Computed values

When In$_2$Ga$_3$As$_3$N$_2$ (#5) is calculated with GGA-PBEsol, the average distance between As and its 4 nearest neighbours is 2.497 Å and the average distance between N and its 4 nearest neighbours is 2.097 Å. When CsCrAsPTe$_7$ (#1) is calculated with GGA-PBE, the average distance between As and its 4 nearest neighbours is 2.715 Å. We ran GGA-PBEsol on ordered Al$_{0.5}$Ga$_{0.5}$As (#8) and found that its average distance between As and its 4 nearest neighbours is 2.456 Å. When Ga$_4$Al$_2$P$_3$Sb$_2$As (#8) is calculated with GGA-PBE, the average distance between As and its 4 nearest neighbours is 2.482 Å and the average distance between Sb and its 4 nearest neighbours is 2.635 Å. We ran GGA-PBE on Al3As2P (Cmc21) and found that its average distance between As and its 4 nearest neighbours is 2.479 Å. When In$_3$GaAs$_2$P$_2$ (#38) is calculated with GGA-PBEsol, the average distance between As and its 4 nearest neighbours is 2.576 Å. We ran GGA-PBE on InGa$_2$Al$_2$As$_4$P (#8) and found that its average distance between As and its 4 nearest neighbours is 2.524 Å and its average distance between P and its 4 nearest neighbours is 2.422 Å. We ran r²SCAN on In5GaSbAs5 (Cm) and found that its average distance between As and its 4 nearest neighbours is 2.622 Å and its average distance between Sb and its 4 nearest neighbours is 2.787 Å. We ran GGA-PBEsol on Na6AsPS4Se4 (P1) and found that its average distance between As and its 4 nearest neighbours is 2.270 Å. When In4AlAs3PSb (P1) is calculated with GGA-PBEsol, the average distance between As and its 4 nearest neighbours is 2.599 Å. When In$_3$SbAs$_2$ (#36) is calculated with GGA-PBEsol, the average distance between As and its 4 nearest neighbours is 2.644 Å. When Zn$_2$Ge$_2$AsP$_3$ (#5) is calculated with r²SCAN, the average distance between As and its 4 nearest neighbours is 2.432 Å and the average distance between P and its 4 nearest neighbours is 2.351 Å. We ran r²SCAN on In$_4$GaSb$_3$As$_2$ (#8) and found that its average distance between As and its 4 nearest neighbours is 2.641 Å and its average distance between Sb and its 4 nearest neighbours is 2.789 Å. We ran r²SCAN on Ga$_4$Al$_2$AsP$_5$ (#1) and found that its average distance between As and its 4 nearest neighbours is 2.433 Å. When Al$_3$Ga$_3$As$_4$P$_2$ (#8) is calculated with GGA-PBEsol, the average distance between As and its 4 nearest neighbours is 2.444 Å and the average distance between P and its 4 nearest neighbours is 2.386 Å. We ran GGA-PBEsol on InGa$_5$P$_3$As$_3$ (#6) and found that its average distance between As and its 4 nearest neighbours is 2.463 Å. We ran GGA-PBEsol on In$_3$Ga$_3$As$_2$PSb$_3$ (#6) and found that its average distance between As and its 4 nearest neighbours is 2.583 Å and its average distance between P and its 4 nearest neighbours is 2.501 Å. When Ga$_6$P$_3$SbAs$_2$ (#6) is calculated with r²SCAN, the average distance between As and its 4 nearest neighbours is 2.460 Å and the average distance between Sb and its 4 nearest neighbours is 2.571 Å. We ran DFT-LDA on ordered Ga$_{0.6}$Al$_{0.4}$As (#8) and found that its average distance between As and its 4 nearest neighbours is 2.436 Å. We ran GGA-PBE on InGa$_2$Al$_2$As$_5$ (#8) and found that its average distance between As and its 4 nearest neighbours is 2.525 Å. When In4AlSbAs4 (P1) is calculated with GGA-PBE, the average distance between As and its 4 nearest neighbours is 2.651 Å. We ran r²SCAN on In4GaSb2As3 (Cm) and found that its average distance between As and its 4 nearest neighbours is 2.628 Å and its average distance between Sb and its 4 nearest neighbours is 2.782 Å. When In$_3$Ga$_3$AsP$_4$Sb (#6) is calculated with GGA-PBE, the average distance between As and its 4 nearest neighbours is 2.575 Å and the average distance between P and its 4 nearest neighbours is 2.515 Å. We ran GGA-PBEsol on In3GaAs3P (Amm2) and found that its average distance between As and its 4 nearest neighbours is 2.585 Å. When In$_3$Al$_3$AsP$_5$ (#8) is calculated with r²SCAN, the average distance between As and its 4 nearest neighbours is 2.502 Å and the average distance between P and its 4 nearest neighbours is 2.473 Å. We ran GGA-PBEsol on InGa$_2$Al$_3$As$_2$P$_4$ (#1) and found that its average distance between As and its 4 nearest neighbours is 2.481 Å. We ran GGA-PBEsol on In2GaAlSbAs3 (Pmm2) and found that its average distance between As and its 4 nearest neighbours is 2.563 Å. When GaAl$_5$As$_5$P (#6) is calculated with GGA-PBE, the average distance between As and its 4 nearest neighbours is 2.478 Å and the average distance between P and its 4 nearest neighbours is 2.409 Å. When Al$_6$As$_2$PSb$_3$ (#8) is calculated with GGA-PBE, the average distance between As and its 4 nearest neighbours is 2.540 Å and the average distance between P and its 4 nearest neighbours is 2.455 Å. We ran GGA-PBEsol on Ag$_3$AsO$_4$ (#218) (remark: doubtful) and found that its average distance between As and its 4 nearest neighbours is 1.717 Å. When GaAl$_3$PSbAs$_2$ (#38) is calculated with GGA-PBE, the average distance between As and its 4 nearest neighbours is 2.500 Å. When Ga3As2N (Cmc21) is calculated with GGA-PBEsol, the average distance between As and its 4 nearest neighbours is 2.446 Å.